Computed values

We ran r²SCAN on orthorhombic niobium vanadium carbide (NbV$_{3}$C$_{2}$) (Imma) and found that its ε$_{2}$^inter(3 eV) is 16 and its ε$_{2}$^inter(5 eV) is 10. We ran r²SCAN on CaNi2RhB (P4/mmm) and found that its ε$_{2}$^inter(0.5 eV) is 18, its ε$_{2}$^inter(0.75 eV) is 29, its ε$_{2}$^inter(1 eV) is 43, its ε$_{2}$^inter(1.25 eV) is 50, its ε$_{2}$^inter(1.5 eV) is 41 and its ε$_{2}$^inter(2 eV) is 20. We ran r²SCAN on orthorhombic magnesium nickel hydride (MgNi$_{2}$H$_{3}$) (Cmce) and found that its ε$_{2}$^inter(0.5 eV) is 8.7, its ε$_{2}$^inter(0.75 eV) is 7.3, its ε$_{2}$^inter(1 eV) is 7.8, its ε$_{2}$^inter(1.25 eV) is 6.7, its ε$_{2}$^inter(1.5 eV) is 6.0 and its ε$_{2}$^inter(2 eV) is 5.4. We ran r²SCAN on tetragonal intermetallic Fe$_{4}$Rh$_{3}$ (I4/mmm) and found that its ε$_{2}$^inter(3 eV) is 19 and its ε$_{2}$^inter(5 eV) is 6.9. We ran r²SCAN on orthorhombic intermetallic ZrRhZn$_{2}$ (Pmmn) and found that its ε$_{2}$^inter(3 eV) is 14 and its ε$_{2}$^inter(5 eV) is 12. We ran r²SCAN on cubic intermetallic Y$_{2}$RuRh (Fm$\bar{3}$m) and found that its ε$_{2}$^inter(0.5 eV) is 36, its ε$_{2}$^inter(0.75 eV) is 43, its ε$_{2}$^inter(1 eV) is 22, its ε$_{2}$^inter(1.25 eV) is 17, its ε$_{2}$^inter(1.5 eV) is 15 and its ε$_{2}$^inter(2 eV) is 8.0. When monoclinic intermetallic Mg$_{3}$In$_{2}$Ga$_{2}$ (C2/m) is calculated with r²SCAN, the ε$_{2}$^inter(3 eV) is 7.2 and the ε$_{2}$^inter(5 eV) is 1.4. When tetragonal lanthanum gold aluminum silicide (LaAu$_{2}$AlSi) (P4/nmm) is calculated with r²SCAN, the ε$_{2}$^inter(3 eV) is 12 and the ε$_{2}$^inter(5 eV) is 8.5. We ran r²SCAN on rhombohedral intermetallic LaPd$_{4}$GaAl$_{2}$ (R$\bar{3}$m) and found that its ε$_{2}$^inter(3 eV) is 6.5 and its ε$_{2}$^inter(5 eV) is 6.6. When Ta3RuB7 (Cmcm) is calculated with r²SCAN, the ε$_{2}$^inter(0.5 eV) is 79, the ε$_{2}$^inter(0.75 eV) is 64, the ε$_{2}$^inter(1 eV) is 58, the ε$_{2}$^inter(1.25 eV) is 50, the ε$_{2}$^inter(1.5 eV) is 39 and the ε$_{2}$^inter(2 eV) is 30. When tetragonal intermetallic Pd$_{3}$Pt$_{2}$Au (P4/mmm) is calculated with r²SCAN, the ε$_{2}$^inter(0.5 eV) is 131, the ε$_{2}$^inter(0.75 eV) is 72, the ε$_{2}$^inter(1 eV) is 47, the ε$_{2}$^inter(1.25 eV) is 35, the ε$_{2}$^inter(1.5 eV) is 28 and the ε$_{2}$^inter(2 eV) is 18. We ran r²SCAN on tetragonal intermetallic ScRuZn$_{2}$ (I4/mmm) and found that its ε$_{2}$^inter(3 eV) is 33 and its ε$_{2}$^inter(5 eV) is 7.2. We ran r²SCAN on La2YPt4Ga3 (P-4m2) and found that its ε$_{2}$^inter(0.5 eV) is 62, its ε$_{2}$^inter(0.75 eV) is 44, its ε$_{2}$^inter(1 eV) is 27, its ε$_{2}$^inter(1.25 eV) is 30, its ε$_{2}$^inter(1.5 eV) is 17 and its ε$_{2}$^inter(2 eV) is 14. When monoclinic intermetallic MgPd$_{8}$In$_{2}$ (C2/m) is calculated with r²SCAN, the ε$_{2}$^inter(3 eV) is 10 and the ε$_{2}$^inter(5 eV) is 5.7. We ran r²SCAN on monoclinic hafnium titanium nitride (HfTi$_{5}$N$_{6}$) (C2/m) and found that its ε$_{2}$^inter(0.5 eV) is 62, its ε$_{2}$^inter(0.75 eV) is 15, its ε$_{2}$^inter(1 eV) is 6.9, its ε$_{2}$^inter(1.25 eV) is 4.3, its ε$_{2}$^inter(1.5 eV) is 2.8 and its ε$_{2}$^inter(2 eV) is 1.8. When Mg3Rh3CuGa2 (P-62m) is calculated with r²SCAN, the ε$_{2}$^inter(0.5 eV) is 37, the ε$_{2}$^inter(0.75 eV) is 32, the ε$_{2}$^inter(1 eV) is 35, the ε$_{2}$^inter(1.25 eV) is 23, the ε$_{2}$^inter(1.5 eV) is 19 and the ε$_{2}$^inter(2 eV) is 14. When cubic intermetallic PtBi$_{3}$ (Im$\bar{3}$) is calculated with r²SCAN+rVV10, the ε$_{2}$^inter(0.5 eV) is 70, the ε$_{2}$^inter(0.75 eV) is 41, the ε$_{2}$^inter(1 eV) is 30, the ε$_{2}$^inter(1.25 eV) is 39, the ε$_{2}$^inter(1.5 eV) is 37 and the ε$_{2}$^inter(2 eV) is 22. We ran r²SCAN on tetragonal intermetallic MgNiPd$_{2}$ (P4/mmm) and found that its ε$_{2}$^inter(0.5 eV) is 73, its ε$_{2}$^inter(0.75 eV) is 89, its ε$_{2}$^inter(1 eV) is 56, its ε$_{2}$^inter(1.25 eV) is 41, its ε$_{2}$^inter(1.5 eV) is 34 and its ε$_{2}$^inter(2 eV) is 16. We ran r²SCAN on tetragonal intermetallic MoPd$_{9}$Ag$_{2}$ (P4/mmm) and found that its ε$_{2}$^inter(3 eV) is 14 and its ε$_{2}$^inter(5 eV) is 5.4. We ran r²SCAN on monoclinic barium zinc silicide (Ba$_{2}$ZnSi) (P2$_{1}$/m) and found that its ε$_{2}$^inter(3 eV) is 9.9 and its ε$_{2}$^inter(5 eV) is 5.0. When hexagonal titanium tantalum germanide (Ti$_{3}$Ta$_{2}$Ge$_{3}$) (P6$_{3}$/mcm) is calculated with r²SCAN, the ε$_{2}$^inter(0.5 eV) is 55, the ε$_{2}$^inter(0.75 eV) is 33, the ε$_{2}$^inter(1 eV) is 35, the ε$_{2}$^inter(1.25 eV) is 40, the ε$_{2}$^inter(1.5 eV) is 30 and the ε$_{2}$^inter(2 eV) is 19. When hexagonal magnesium iridium aluminum germanide (Mg$_{3}$IrAl$_{3}$Ge$_{2}$) (P$\bar{6}$2m) is calculated with r²SCAN, the ε$_{2}$^inter(0.5 eV) is 8.1, the ε$_{2}$^inter(0.75 eV) is 8.4, the ε$_{2}$^inter(1 eV) is 18, the ε$_{2}$^inter(1.25 eV) is 20, the ε$_{2}$^inter(1.5 eV) is 13 and the ε$_{2}$^inter(2 eV) is 18. When D022 vanadium trialuminide (I4/mmm) is calculated with r²SCAN, the ε$_{2}$^inter(3 eV) is 23 and the ε$_{2}$^inter(5 eV) is 22. We ran r²SCAN on rhombohedral scandium hafnium nitride (Sc$_{3}$Hf$_{5}$N$_{8}$) (R$\bar{3}$m) and found that its ε$_{2}$^inter(0.5 eV) is 28, its ε$_{2}$^inter(0.75 eV) is 6.5, its ε$_{2}$^inter(1 eV) is 2.5, its ε$_{2}$^inter(1.25 eV) is 1.3, its ε$_{2}$^inter(1.5 eV) is 0.70 and its ε$_{2}$^inter(2 eV) is 0.31.